Simulation summary

protolytic equilibrium [Si(C₃H₂O₄)(C₃H₃O₄)(OH)(H₂O)₂] ⇌ H⁺ + [Si(C₃H₂O₄)₂(OH)(H₂O)]⁻ + H₂O in aqueous medium, ligand, in any protonation state: malonate
functional: PBE0-D3(BJ)/SMD//B3LYP-D4 with 12 explicit outer waters
remark: the same calculation in ωB97M-V/SMD missed its lab check; the method's mean absolute error on like measurements is 2.2 log units
acid dissociation exponent at 25 °C: -4.7

pair of neutral Sn and Ta atoms in vacuum, lowest state found, referenced to the free atoms
functional: scalar-relativistic ωB97M-V
remark: not checked against measurements; lacks spin-orbit coupling, which matters here
interaction energy at a separation of 1.8 Å: 9.038 eV
interaction energy at a separation of 2 Å: 2.522 eV
interaction energy at a separation of 2.2 Å: -0.306 eV
interaction energy at a separation of 2.4 Å: -1.388 eV

one Au atom on suspended single-layer 1T-TiS₂ with a closest-spaced pair of V_S, one per face
functional: RPBE on r²SCAN+rVV10 geometries
remark: not checked against measurements; the empty opening is metastable; leaving the opening costs more
barrier to cross the sheet from its landing position: 1.49 eV

(OH + H)/Si(100)-(2×1) (one pair per dimer, all OH on one side of the row), C atom (in C5H2F6O2; bonded to 3 F and C; one of 2 alike) of reacted hexafluoroacetylacetone (enol) (inserted into a surface Si-Si bond), adsorbate coverage of 0.85 per nm²
functional: r²SCAN ΔSCF on r²SCAN+rVV10 geometries
remark: not checked against measurements; other products may be lower; less sure, as electrons probably drifted into a level that the hole pulls down
C 1s core-level shift with respect to the C atom of gaseous hexafluoroacetylacetone that is bonded to 3 F and C and lies 1.34, 1.34, 1.34 and 1.52 Å from its heavy neighbours: -2.76 eV
final-state (screening) part of the C 1s shift (relative to C bonded to 3 F and C in gaseous Hhfac, 1.34, 1.34, 1.34 and 1.52 Å from its heavy neighbours): -1.81 eV

substitutional Zr on the W site with an adjacent H adatom in freestanding single-layer 2H-WS₂
functional: HSE06
remark: the same atoms are lower as another defect; not checked against measurements
formation energy when neutral (from hcp Zr, H2 gas and bcc W): -0.17 eV

pair of neutral Al and Y atoms in vacuum, lowest state found, referenced to the free atoms
functional: scalar-relativistic MP2
remark: not checked against measurements
interaction energy at a separation of 2 Å: 2.103 eV
interaction energy at a separation of 2.2 Å: 0.608 eV

dissociative ionization of gaseous RhO(OH)₂ into Rh(OH)₂ + O⁺ + 2 e⁻ by electron impact
functional: CCSD(T)//ωB97X-D3(BJ)
remark: not checked against measurements; a large triples correction
0 K thermochemical threshold energy: 17.57 eV

polar Pca2₁ phase of HfO₂ with 6.25 cat.% Y and 6.25 cat.% Nb, single-domain (001) epitaxial film at +2% in-plane biaxial strain, single Hf₂₈Y₂Nb₂O₆₄ SQS, 1 ∥ long axis, 3 ∥ polarization defined relative to the fluorite phase
functional: PBEsol
remark: not checked against measurements
elastic constant C11: 236 GPa
elastic constant C22: 355 GPa
elastic constant C33: 342 GPa
elastic constant C23: 105 GPa
elastic constant C13: 67 GPa
elastic constant C12: 71 GPa

amorphous oxide with a metal composition of In:Ga:Zn = 2:2:1, O atom (bonded to 2 In, 1 Ga and 1 Zn at 1.96 to 2.30 Å), sample 5, generated by quenching, no defect introduced
functional: LAK on r²SCAN geometries
remark: such values missed their lab check; a learned potential made the glass
C_Q(¹⁷O): 1.44 MHz

one Ne atom on free-standing pristine monolayer 1T-HfS2
functional: r²SCAN+rVV10
remark: bonds of the sheet break open; may not be converged
ΔZPVE at the translocation transition state (free gas as reference): 0.037 eV

4H-silicon carbide, interstitial Si, 4H polytype, charge +4, atom: C with 5 Si at 1.83 to 2.02 Å, 1.8 Å from the defect
functional: r2SCAN
C Bader charge q (ground state): -2.87 e
Bader charge difference Δq of C (defective minus pristine crystal): -0.14 e

H-loss channel forming NH₂CHCH₂NH₂⁻ in DEA to gaseous H₂NCH₂CH₂NH₂, parent molecule: ethylenediamine
functional: r²SCAN-D4//ωB97X-D3(BJ)
remark: not checked against measurements
0 K thermochemical threshold energy: 3.89 eV

MnOCl₂⁻(g) → MnCl₂⁻(g) + O(g)
functional: ωB97M-V//ωB97X-D3(BJ)
remark: not checked against measurements; unsure, as CCSD(T) disagrees; spin-contaminated
reaction energy for dissociation at 0 K: 4.17 eV

Mn at the symmetric (10-13)[1-210] tilt GB in Ru (hcp), replacing Ru, 2.25 solute atoms per nm²
functional: r2SCAN
minimum Mn-Ru internuclear distance: 2.50 Å
Bader charge of the Mn solute: 0.70 e
extra boundary-normal displacement of the grains compared with the clean boundary (positive = expansion): -0.01 Å
magnetic moment of the Mn solute: 3.21 μ_B

gas-phase formation of Y(SiH₃)Cl₂ and HCl from YCl₃ and SiH₄ by silylation
functional: CCSD(T)//ωB97X-D3(BJ)
remark: not checked against measurements; the saddle lies below the separated products; its basis overbinds saddles with such heavy atoms, so the barrier is probably too low
Δ‡H at 298 K (singlet PES, referenced to separated reactants): 162.3 kJ mol⁻¹

excess fluorine atom in a-Ti₃₅Si₂₂N₄₃, in one cell, at the most stable site, with nearby atoms Ti 2.02, Ti 2.02, N 2.59 Å away, without zero-point energy
functional: PBEsol on rescaled r²SCAN geometries
remark: not checked against measurements; a learned potential made the glass
energy change per atom on dissolving from F₂ gas into the most stable site: -4.01 eV

IrAl [Pm-3m], interstitial H, most stable site, H next to 2 Ir and 4 Al, H taken from H2 gas
functional: PBEsol on rescaled r²SCAN geometries
remark: not checked against measurements; the real crystal is probably full of vacancies, unlike this ideal one
solution energy without ZPE correction: 1.40 eV
zero-point-corrected dissolution energy (zero-point term from r²SCAN): 1.47 eV

decomposition of surface-bound MoO₂F to surface-bound MoO₂ and F on Mo(110) with 7.1 coadsorbed C atoms per nm², A = 1.12 nm²
functional: r²SCAN+rVV10//rev-vdW-DF2
remark: the same calculation in rev-vdW-DF2 missed its lab check on clean surfaces' barriers; the surface itself rearranges; the layer rearranges into a higher form than its reference, and a lower one may exist; the layer has a lower arrangement that the search missed; the barrier may be too high, as the path starts above the reactants' lowest state; the search may have missed a lower arrangement of the layer; may include a further rebuilding of the surface; DFT didn't follow the whole path
reverse activation barrier from the separately adsorbed products: 1.52 eV

substitutional Ga on an Hf site near the amorphous HfO₂/amorphous InGaZn₄O₇ interface, 6.1 Å into the amorphous HfO2 from interface 1, at a site bonded to 7 O, Fermi level at the VBM of amorphous InGaZn4O7, against α-Ga and hcp Hf
functional: HSE06
remark: one site in one model; includes a wider rearrangement of the stack; a hybrid's energy for a metal is a doubtful reference; not checked against measurements
E^f (q = +1): 5.08 eV

clean Si(001)-(2×1) with a subsurface Ga atom under the reaction site, reaction AsH3(g) → AsH2* + H* (dissociative adsorption) at the two atoms of one dimer (bare Si and bare Si), surface supercell of 2.36 nm²
functional: RPBE//r²SCAN+rVV10
remark: not checked against measurements
energy of the product relative to the separated reactants: -1.84 eV

clean (100) surface of TiN, reaction MoO2Cl2 → MoO2Cl* + Cl* at a full inhibitor layer of benzotriazole (bound by benzotriazole → C6H4N3* + ½ H2; 5.0 per nm²), lateral cell area 1.78 nm², under 10 Pa of gas
functional: transition-state theory on r²SCAN+rVV10
remark: not checked against measurements; its electronic state is in doubt; the product can fall back, so it assumes a further step that takes 1 s; with estimated vibrations
common logarithm of the net per-site reaction rate in s⁻¹ at 250 °C, competition from other reactions ignored: -24.4
common logarithm of the net per-site reaction rate in s⁻¹ at 400 °C, competition from other reactions ignored: -19.8
common logarithm of the net per-site reaction rate in s⁻¹ at 550 °C, competition from other reactions ignored: -18.6

interstitial H₂ in an amorphous In–Ga–Zn oxide with atomic ratio In:Ga:Zn = 2:3:1, average over sites adjacent to voids
functional: DD-PBE0
remark: a learned potential made the glass; not checked against measurements
minimum activation energy for one-step splitting of H₂ into one metal-bonded H and one OH group at charge 0: 0.63 eV
lowest single-jump migration energy E_m of H₂ (charge 0): 1.01 eV

amorphous oxide with a metal composition of In:Ga:Zn = 1:2:1, O atom (bonded to 3 In and 1 Ga at 1.88 to 2.22 Å), sample 4, generated by quenching, no defect introduced
functional: LAK on r²SCAN geometries
remark: such values missed their lab check; a learned potential made the glass; the sign means little, as η is near 1
C_Q(¹⁷O): -2.08 MHz

splitting of chemisorbed SiFN(CH₃)₂ into adsorbed SiN(CH₃)₂ and a fluorine adatom on Si-terminated MoSi₂(112) with the tetragonal structure
functional: optB88-vdW//rev-vdW-DF2
remark: the same calculation in rev-vdW-DF2 missed its lab check; the surface itself rearranges
barrier height from the adsorbed reactant to the transition state: 0.98 eV